First-principles data

crystal & symmetry & system & functional & remark & defect formation enthalpy ΔH_f [eV] \\
\hline
Au₂Mn & Pnma & neutral Au vacancy (site 2 of 2), gold-rich, 24 atoms/cell & PET-OMat-S (machine-learned potential) & - & 1.0 \\
F₆Li₂Pt & P4₂/mnm & neutral Pt vacancy, 36-site supercell, all Δμ = 0 relative to the elemental phases & N12 & doubtful: it includes the strain energy of another functional's geometry & 10.3 \\
La₄LuO₉Y & Cm & neutral O vacancy (next to 2 La and 2 Lu), 30-site supercell, all Δμ = 0 relative to the elemental phases & SevenNet-l3i5 (machine-learned potential) & - & 6.7 \\
F₃MoNa₃O₃ & R3 & neutral He interstitial, 30-site supercell, all Δμ = 0 relative to the elemental phases & r2SCAN+rVV10 & - & 0.4 \\
Y3AsS2 & Immm & neutral B interstitial, 30-atom cell, from the pure elements & PET-MAD-S 1.6 (machine-learned potential) & - & 2.9 \\
Cd₄Hg₃SeTe₆ & P1 & neutral Te vacancy (site 3 of 6), 28-site supercell, all Δμ = 0 relative to the elemental phases & r2SCAN & - & 1.8 \\
Ga₂SbZr₅ & Fmmm & neutral Ga vacancy, 32-site supercell, all Δμ = 0 relative to the elemental phases & MACE-MPA-0 (machine-learned potential) & - & 2.7 \\
Pb₅S₂SnTe₄ & Pm & neutral antisite S on the Te sublattice (site 1 of 4), 24-site supercell, all Δμ = 0 relative to the elemental phases & MS-B86bl & doubtful: it includes the strain energy of another functional's geometry & 0.0 \\
RuPt2CuAl2 & P-4m2 & neutral Cu vacancy, 24-atom cell, from the pure elements & PBEsol & - & 1.1 \\
As₂Ga₅NP₂ & Imm2 & neutral Ga vacancy (next to 1 As and 3 P), 30-site supercell, all Δμ = 0 relative to the elemental phases & r2SCAN & - & 3.5 \\
Ga₈InZn₆ & R3̄ & neutral Ga vacancy (next to 6 Ga, 1 In and 3 Zn), 30-site supercell, all Δμ = 0 relative to the elemental phases & HSE06 & doubtful: it includes the strain energy of another functional's geometry & -0.1 \\
Al₆As₃In₂P₅ & P3m1 & neutral In vacancy (next to 4 P), 64-site supercell, all Δμ = 0 relative to the elemental phases & r2SCAN & doubtful & 4.1 \\
Al₄Mo₁₁Nb & Amm2 & neutral antisite Nb on the Mo sublattice (site 1 of 6), 32-site supercell, all Δμ = 0 relative to the elemental phases & rev-vdW-DF2 & doubtful: it includes the strain energy of another functional's geometry & 0.0 \\
GaN & P4₂/mnm & neutral Cu interstitial, gallium-rich, 32 atoms/cell & r2SCAN & - & 4.9 \\
HfSe₃Te₃Zr₂ & P3m1 & neutral Te vacancy (site 2 of 3), 36-site supercell, all Δμ = 0 relative to the elemental phases & rVV10 & - & 2.8 \\
Al₂GeMg₃O₈ & Cm & neutral O vacancy (site 6 of 8), 28-site supercell, all Δμ = 0 relative to the elemental phases & HSE06 & doubtful: it includes the strain energy of another functional's geometry & 6.8 \\